Calculated properties

Calculations on Mg substituting for Al paired with Mg substituting for Al (MgAl–MgAl) in wurtzite aluminum nitride (P63mc) (charge -1, spin 1/2, about Cs symmetry, nucleus: Al with 4 N at 1.86 to 1.89 Å, 1.86 Å from the atom with the most spin, mean of 2 alike) with HSE06 yield an aluminum-27 nuclear quadrupole coupling eQV_zz/h of 3.07 MHz, a η of 0.59, a Voronoi spin population of the atom of -0.003 electrons, a s-orbital spin population in the atom's PAW sphere of -0.003 electrons, a site-projected net spin of p character (PAW sphere) of -0.006 electrons and a d-orbital spin population in the atom's PAW sphere of 0.004 electrons. With r2SCAN on HSE06 geometries, we obtain for Hf substituting for Al paired with an O vacancy (HfAl–VO) in α-aluminum oxide (charge -1, spin 1, about C1 symmetry, nucleus: Al with 5 O at 1.88 to 2.02 Å, 3.02 Å from the atom with the most spin) (remark: the ground state is unsure) an aluminum-27 nuclear quadrupole coupling eQV_zz/h of -5.70 MHz and a Voronoi spin population of the atom of 0.092 electrons. Calculations on Al substituting for Sn paired with Ta substituting for Sn (AlSn–TaSn) in rutile stannic oxide (P42/mnm) (charge +1, spin 1/2, about Cs symmetry, nucleus: Al with 6 O at 1.91 to 2.11 Å, part of the defect, 2.03 Å from the atom with the most spin) with r2SCAN on HSE06 geometries yield an aluminum-27 nuclear quadrupole coupling eQV_zz/h of 4.62 MHz and a Voronoi spin population of the atom of -0.009 electrons. With PBEsol on HSE06 geometries, we obtain for Al substituting for Zr paired with F substituting for O (AlZr–FO) in ordered Hf0.5Zr0.5O2 (Pc) (polar orthorhombic phase, Hf and Zr in alternate (001) planes, charge +1, spin 1/2, on the O site with 2 Hf and 1 Zr at a mean 2.11 Å, about C1 symmetry, nucleus: Al with 5 O at 1.87 to 1.97 Å, part of the defect, 1.89 Å from the atom with the most spin) (remark: a lower, rearranged state exists) an aluminum-27 nuclear quadrupole coupling eQV_zz/h of 10.6 MHz and a Voronoi spin population of the atom of -0.008 electrons. Calculations on Al substituting for Ga paired with Ca substituting for Ga (AlGa–CaGa) in wurtzite gallium(III) nitride (P63mc) (charge 0, spin 1/2, about C1 symmetry, nucleus: Al with 4 N at 1.84 to 1.91 Å, part of the defect, 5.34 Å from the atom with the most spin) with r2SCAN on HSE06 geometries yield an aluminum-27 nuclear quadrupole coupling eQV_zz/h of -3.69 MHz and a Voronoi spin population of the atom of 0.000 electrons. With HSE06, we obtain for Al substituting for Si paired with Al substituting for Si (AlSi–AlSi) in zircon (ZrSiO4) (charge -1, spin 1/2, about Cs symmetry, nucleus: Al with 4 O at 1.73 Å, part of the defect, 3.3 Å from the atom with the most spin) (remark: this charge is never the stable one) an aluminum-27 nuclear quadrupole coupling eQV_zz/h of -9.69 MHz, a η of 0.10, a Voronoi spin population of the atom of -0.001 electrons and a site-projected net spin of p character (PAW sphere) of -0.001 electrons.